crystal	symmetry	system	theory	remark	result
PtAs	P6_3/mmc	Ge replacing As, 12.5% Ge doping	r2SCAN+rVV10	-	density of states within about 0.4 eV of the Fermi energy 0.456 states/eV per atom
PbCdSSe	P63mc	-	GLLB-SC	-	computed bandgap 2.20 eV
TiSeS	-	two-dimensional crystal	HSE06	doubtful: it includes the strain energy of another functional's geometry	E_mix (reference: TiS2 and TiSe2 sheets of the same type) -1.148 meV per atom
Au3Pt	C2/m	(010) face, film thickness 5.7 Å	SevenNet-l3i5 (machine-learned potential)	-	surface energy per unit area 1.29 J m-2
B20 FeSi	-	(001) face, film thickness 4.4 Å	optB86b-vdW	doubtful: it includes the strain energy of another functional's geometry	surface energy per unit area 2.73 J m-2
Na3PS4	I-43m	(001) surface, 13.8 Å film	PBE+D3(BJ)	doubtful: it includes the strain energy of another functional's geometry	surface energy per unit area 0.49 J m-2
BiSb3Se3Te3	Cm	(010) face, film thickness 6.3 Å	PBE	-	surface energy per unit area 0.35 J m-2
TiZrPTe2	-	neutral Te-on-P antisite in a sheet, 35-atom cell	PBE	-	density of states within about 0.4 eV of the Fermi energy 0.380 states/eV per atom